DFT results

r2SCAN run on LuHf2Pt3Sn2Bi in I-4m2, No. 119 finished: shear modulus = 63 GPa, Young's modulus = 162 GPa
r2SCAN run on Lu2Al2S2F7 in I4/mmm finished: volume = 14.8 Å³ per atom
r2SCAN+rVV10 run on Li2MgSiTe4 in I-4, No. 82, (121) surface finished: surface energy = 0.49 J/m²
the study of a defect (r2SCAN, against HSE06's band edges) run on LaYO2(O2) in Cm, No. 8, N on the O site finished: defect's formation energy in mid-gap, under the growth that favours it = 4.36 eV